DFT results

When a single Cu adatom at an A-type step on Cu(111) with W in every other edge site is calculated with r2SCAN+rVV10 (remark: the slab's magnetism may be an artefact; the added element's arrangement is assumed), the relative energy of the lower-edge step site (terrace = 0) is -0.974 eV.
When a single Rh adatom at an A-type step on Rh(111) with Co in every other edge site is calculated with RPBE (remark: the added element's arrangement is assumed), the relative energy of the lower-edge step site (terrace = 0) is -1.023 eV.